First-principles data

We ran HSE on an O vacancy with added H near the interface of amorphous Al2O3 on amorphous SiO2 (0.5 Å into the amorphous SiO2 from interface 1) (remark: one site in one model; a metastable level; the defect moves or rebonds away from this site; includes a wider rearrangement of the stack; an unsure charge correction; this method missed its lab check) and found that its Fermi level above the amorphous Al2O3 VBM at which charge states +1 and 0 have equal formation energy is 4.76 eV.